[PBE] Ge1 Mo1 O4 (#65) (remark: not the ground state): formation energy per atom = -1.67 eV per atom
[LDA] Co2 Mn1 Ti1 (#225) (remark: doubtful): average DOS within approximately ±0.4 eV of the Fermi level = 0.756 states/eV per atom
[PBEsol] Ge1 Si2 (#74), (010) slab, 17.5 Å film, hydrogen-capped: calculated E_gap = 0.62 eV
[PBE+D3] Cs2SnI6 double perovskite, (111) slab, 13.3 Å film (remark: doubtful: it includes the strain energy of another functional's geometry): surface energy γ = 0.17 J/m²
[r2SCAN] Cd1 Mg1 Te3 Zn1 (#156), Ga_Zn defect, 1 in 4 (remark: doubtful: the moment doesn't fit the electron count, so bands are partly filled on this k-mesh): net spin magnetic moment per cell = 0.556 μ_B, largest on-site spin moment = 0.130 μ_B
[r²SCAN+rVV10] S4 Sn1 Ti1 (#12), two-dimensional structure, 1 layer: ionization potential (IP) = 6.65 eV
[PBEsol] Ag7 Cu1 O4 (#166), Cu_i⁰ defect, 24-atom cell: maximum host-atom displacement = 1.101 Å
[PBEsol] Pt1 Ru5 (#59), (010) slab, 6.4 Å film: WF = 5.36 eV
[PBE] Hg2 Se1 Te2 Zn1 (#119): lattice parameter along the a axis = 4.500 Å, c lattice constant = 19.15 Å, ρ_calc = 6.857 g/cm^3, mean nearest-neighbour distance = 2.713 Å, minimum distance between any two atoms = 2.694 Å
[MACE-MPA-0 (machine-learned potential)] LaScO3 (P63/mmc), (10-10) surface, 6.5 Å film: surface energy γ = 0.64 J/m²
[SevenNet-l3i5+D3(BJ) (machine-learned potential)] Al1 Ga2 In2 N8 Y3 (#21): average volume per atom = 12.3 Å³ per atom
[MS2] B1 Ga1 Sb2 (#160), (11-20) slab, 4.1 Å film (remark: doubtful: it includes the strain energy of another functional's geometry): surface energy γ = 0.47 J/m²
[PBEsol] Al1 O3 Y1 (#62), Al_Y⁰ defect, 40-atom cell, from the pure elements (remark: doubtful: it includes the strain energy of another functional's geometry): defect formation enthalpy ΔH_f = 3.59 eV
[LDA] ordered Hf0.5Zr0.5S2 (#65) (remark: doubtful: it includes the strain energy of another functional's geometry): formation energy per atom = -1.58 eV per atom
[r2SCAN] Nb2 O5 (#59): formation energy per atom = -2.88 eV per atom; vs observed: Nb2 O5 (phase not stated): formation enthalpy -1905 kJ/mol (298 K)
[HSE06@PBE] ordered Hf0.25Zr0.75O2 (#38), V_O⁰ defect (site 4 of 6), 24-atom cell: calculated maximum bandgap in the neighbourhood of the Fermi energy = 3.741 eV, calculated gap between the highest occupied and lowest unoccupied levels = 2.013 eV
[vdW-DF-C09] AlB2-type TiB2 (#191), V_B⁰ defect, 24-atom cell, Ti-rich (remark: doubtful: it includes the strain energy of another functional's geometry): defect formation enthalpy ΔH_f = 2.07 eV
[LDA] Co1 In2 Ni1 (#123): average volume per atom = 14.3 Å³ per atom
[r²SCAN+D3(BJ)] TiPBr (P3m1), sheet, 3 layers: mean nearest-neighbour distance = 2.492 Å, thickness between the outermost atoms = 15.18 Å, average layer-to-layer distance = 6.085 Å
[r2SCAN] Cd5 Hg1 S6 (#8), (010) slab, 6.3 Å film: mean nearest-neighbour distance = 2.492 Å, slab thickness between the outermost nuclei = 4.527 Å, minimum distance between any two atoms = 2.466 Å
[PBE] C2 Hf5 N3 (#166), (100) slab, 8.4 Å film: calculated E_gap = 0.00 eV
[optB88-vdW] ordered W0.5Mo0.5S2 (#51), two-dimensional structure, 2 layers: ionization potential (IP) = 5.62 eV
[LDA] Ni1 Si2 (#225), (111) slab, 12.6 Å film: average DOS within approximately ±0.2 eV of the Fermi level = 0.325 states/eV per atom
[PBE] Al1 Co1 Pt1 Ti1 (#47): lattice parameter along the a axis = 3.371 Å, lattice parameter b = 4.025 Å, c lattice constant = 4.154 Å
[PBEsol] CsKSnCl6 (F-43m): orientationally averaged electronic relative permittivity ε_r,∞ = 2.970, long-wavelength refractive index n_∞ averaged over polarisation directions = 1.723, refractive index difference n_e − n_o = 0.000
[PBEsol] LaIrSi3 (I4mm), neutral Si vacancy (4-fold site), 25-atom cell: average DOS within approximately ±0.4 eV of the Fermi level = 0.360 states/eV per atom
[PBE] wurtzite GaAs (#186), (10-10) slab, 17.5 Å film: mean nearest-neighbour distance = 2.464 Å, slab thickness between the outermost nuclei = 15.72 Å, minimum distance between any two atoms = 2.390 Å
[PBE] Sr2TiRuO6 (P4/mmm), neutral O vacancy (next to 2 Ti), 30-atom cell, from the pure elements: defect formation enthalpy ΔH_f = 3.49 eV
[PBEsol+SOC] ordered Ta0.5Nb0.5C (#187), (11-20) slab, 7.4 Å film: calculated E_gap = 0.00 eV
[MACE-MPA-0 (machine-learned potential)] Cd1 Cu1 Se2 (#160): formation energy per atom = -0.31 eV per atom
[AM05] TiSi3C4 (P3m1), (11-20) surface, 4.7 Å film: WF = 4.38 eV
[PBEsol] Fe2Co3Cu3 (P4mm), neutral Fe vacancy (next to 4 Co and 8 Cu), 32-atom cell: average DOS within approximately ±0.4 eV of the Fermi level = 0.909 states/eV per atom, spin polarization ratio near the Fermi energy = -51.16 %, net spin magnetic moment per cell = 36.57 μ_B, largest on-site spin moment = 2.659 μ_B